Y3AlO6 in R3, at 9 GPa by GGA-PBEsol → static dielectric constant 15.4
Na3Mn2BiO6 in No. 12, 5 GPa by r²SCAN → largest local spin magnetic moment μ_spin 3.643 μ_B